Computed values

Within r²SCAN on r²SCAN+rVV10 geometries, an F atom (bonded to S; one of 5 alike) of intact adsorbed SF6 on bare β-Si3N4(0001) (coverage 0.67 per nm²) (remark: the surface is metastable, as it has a lower form; at best metastable, as a reacted form is lower; less sure, as electrons probably drifted into a level that the hole pulls down) is found to have a Bader charge of F (with the core hole, counting its charge) of 0.03 e and an adsorbate's gain of Bader electrons with the core hole (which overstates the charge transfer) of 0.48.
A surface F atom (bonded to 2 Hf, and to Ti of the adsorbate; 1.7 Å below the adsorbate-free surface's top heavy atom) beside intact adsorbed TiCl4 on amorphous HfO2 with 6.7 F per nm² (coverage 0.84 per nm²) was studied in r²SCAN on r²SCAN+rVV10 geometries (remark: one small patch, and a learned potential made the glass; the surface is metastable, as it has a lower form; a bond of the surface opens), where its Bader charge of F (ground state) equals -0.78 e and its Bader charge of F (with the core hole, counting its charge) equals -0.05 e.
An F atom (bonded to 3 In of the surface) of reacted F2 (split into 2 × F (on In)) on bare bixbyite In2O3(111) (coverage 0.56 per nm²) was studied in r²SCAN on r²SCAN+rVV10 geometries (remark: other products may be lower), where its Bader charge of F (ground state) equals -0.77 e, its Bader charge of F (with the core hole, counting its charge) equals -0.05 e and its adsorbate's gain of Bader electrons with the core hole (which overstates the charge transfer) equals 0.26.